Simulation summary

Crystal, Symmetry, Case, measured, Theory, Remark, Result
germanium, "Fd-3m, #227", "(100) facet, slab thickness 19.9 Å, interlayer spacing at the cut 1.42 Å, surface reconstruction in a 8.03 × 8.03 Å² cell", "Ge (cubic, Fd-3m): work function = 4.8 eV (300 K)", r²SCAN, -, WF 4.70 eV
copper, "Fm-3m, #225", "cleavage along a (111) plane doped with Ru at Cu sites, Ru on the relaxed fracture surface, cleaved across a 2.06 Å interplanar gap, 18.09 Ru atoms/nm² in the plane (1 per primitive planar cell), neutral supercell", -, r²SCAN, -, WF (of the face with Ru) 5.58 eV
molybdenum, "Im-3m, #229", "cleavage along a (100) plane doped with Cd at Mo sites, Γ_Cd = 2.52 nm⁻² (1 per 4 primitive 2D cells), cell charge q = 0, cut between atomic planes spaced by 1.58 Å, post-cleavage state with Cd on the geometry-optimized surface", -, r²SCAN, r2SCAN probably overstates the clean faces' magnetism, WF (of the face with Cd) 3.90 eV
cobalt, "Fm-3m, #225", "(111) facet, unreconstructed surface", "Co (fcc, Fm-3m): work function = 5 eV", r²SCAN+rVV10 on rescaled PBEsol geometries, not checked against measurements, WF 5.19 eV
TiN, Fm-3m, "cleavage through a sheet of Zr on Ti sites in the (100) plane, 2.79 Zr per nm² or 1 per 4 primitive cells of the plane, neutral cell, cut between atomic planes 2.12 Å apart, with Ti and N outermost on both sides, with Zr on the relaxed surface after cleaving", -, r²SCAN, -, WF (of the face with Zr) 2.45 eV
tantalum nitride, "P-62m, #189", "(0001) facet, ε-phase structure, 17.5 Å slab, relaxed in the 1×1 cell, a cut that shares one atomic plane's atoms between the two sides, with N outermost on one side and Ta and N on the other", -, r²SCAN, r2SCAN probably overstates the clean faces' magnetism, WF (on the side cut with N outermost) 5.62 eV; WF (on the side cut with Ta and N outermost) 4.09 eV
nickel disilicide, -, "(375) facet, CaF₂ structure, non-reconstructed, cut off-axis from (111), complete Si–Ni–Si sandwich atop each terrace, step-edge termination with the third lowest PBEsol energy midway between the Si-rich and Ni-rich limits, fewest neighbors on Ni (4), 1 fewer Si per edge repeat than bulk and terraces account for", -, LDA on rescaled PBEsol geometries, not checked against measurements, WF 4.75 eV
platinum, "Fm-3m, #225", "(354) facet, non-reconstructed, misoriented from the (111) plane", "Pt (fcc, Fm-3m): work function = 5.5 eV (polycrystal)", GGA-PBEsol, not checked against measurements, WF 5.67 eV